Computed values

quartz (silica) (#154), complex of an interstitial H atom and substitutional B on the Si site, charge 0, C1 symmetry, local vibrational mode: the highest of 7, mainly a stretch of O-H / DFT-r2SCAN / kinetic energy distribution (KED) fraction for the H atom in the defect: 0.94 / normalized kinetic energy distribution (KED) weight in the mode for a neighboring O atom 0.97 Å away from the defect's H: 0.06 / angle between the c axis and the displacement of the defect H atom: 67 degrees
c-silicon, complex of an interstitial C atom and Al on a lattice site, charge 0, C2v symmetry, local vibrational mode: the 2nd highest of 3, shared by the defect's C and Al / DFT-r2SCAN / kinetic energy distribution (KED) fraction for the C atom in the defect: 0.71 / kinetic energy distribution (KED) fraction for the Al atom in the defect: 0.27 / angle between ⟨100⟩ and the displacement of the defect C atom: 0 degrees
monoclinic hafnium oxide (#14), complex of an interstitial H atom and substitutional Si on the Hf site, charge +1, C1 symmetry, local vibrational mode: the highest of 6, mainly a stretch of O-H / DFT-r2SCAN / kinetic energy distribution (KED) fraction for the H atom in the defect: 0.94 / normalized kinetic energy distribution (KED) weight in the mode for a neighboring O atom 0.99 Å away from the defect's H: 0.06
4H-silicon carbide, complex of a C interstitial and a C interstitial, 4H polytype, charge 0, Cs symmetry, local vibrational mode: the 4th highest of 7, mostly of atoms other than the defect's C and C / DFT-r2SCAN (remark: may lie within the host's longitudinal optical band) / fraction of the mode's kinetic energy on one C atom 1.44 Å from the defect C atom: 0.60 / fractional contribution to the mode kinetic energy from a Si atom in the neighbourhood of the defect: 0.07 / squared amplitude of the normalized mass-weighted eigenvector on a Si atom 1.71 Å from the defect C: 0.04